Calculated properties

## ordered Mg0.25Zn0.75Se (P-43m, no. 215), Ni_Mg, ordered phase of the alloy
HSE06 results
Ni–Se nearest-neighbour bond length for charge 0: 2.42 Å
off-center displacement of Ni (charge state 0): 0.13 Å
Ni–Se nearest-neighbour bond length for charge -1: 2.42 Å
off-center displacement of Ni (charge state -1): 0.02 Å

## MgZnSe2 (P-4m2), interstitial Ni, an ordered alloy
HSE06 results
Ni–Se nearest-neighbour bond length for charge +2: 2.38 Å
Ni–Se nearest-neighbour bond length for charge +1: 2.45 Å
Ni–Se nearest-neighbour bond length for charge 0: 2.29 Å